With r2SCAN, we obtain for the 14 Zn atoms in amorphous In-Ga-Zn oxide (In:Ga:Zn = 3:1:1) (defect-free, quenched sample 7) (remark: such values missed their lab check; a learned potential made the glass) a mean absolute ⁶⁷Zn NQCC (C_Q) over all Zn nuclei of 22.4 MHz, an average magnitude of C_Q(⁶⁷Zn) for the 11 Zn atoms bonded to 4 O of 22.3 MHz and an average magnitude of C_Q(⁶⁷Zn) for the 3 Zn atoms bonded to 5 O of 22.6 MHz.
Calculations on the 12 Zn atoms in amorphous In-Ga-Zn oxide (In:Ga:Zn = 3:2:1) (defect-free, quenched sample 3) with r2SCAN (remark: such values missed their lab check; a learned potential made the glass) yield a mean absolute ⁶⁷Zn NQCC (C_Q) over all Zn nuclei of 21.2 MHz, an average magnitude of C_Q(⁶⁷Zn) for the 9 Zn atoms bonded to 4 O of 23.7 MHz and an average magnitude of C_Q(⁶⁷Zn) for the 3 Zn atoms bonded to 5 O of 13.8 MHz.
Calculations on the 60 Zn atoms in amorphous gallium zinc oxide with an atomic Ga:Zn ratio of 1:5 (defect-free, quenched sample 3) with r2SCAN (remark: such values missed their lab check; a learned potential made the glass) yield a mean absolute ⁶⁷Zn NQCC (C_Q) over all Zn nuclei of 21.8 MHz, an average magnitude of C_Q(⁶⁷Zn) for the 47 Zn atoms bonded to 4 O of 21.9 MHz and an average magnitude of C_Q(⁶⁷Zn) for the 11 Zn atoms bonded to 5 O of 16.3 MHz.
With r2SCAN, we obtain for the 24 Zn atoms in amorphous gallium zinc oxide with an atomic Ga:Zn ratio of 2:1 (defect-free, quenched sample 5) (remark: such values missed their lab check; a learned potential made the glass) a mean absolute ⁶⁷Zn NQCC (C_Q) over all Zn nuclei of 23.5 MHz, an average magnitude of C_Q(⁶⁷Zn) for the 20 Zn atoms bonded to 4 O of 23.5 MHz and an average magnitude of C_Q(⁶⁷Zn) for the 3 Zn atoms bonded to 5 O of 23.3 MHz.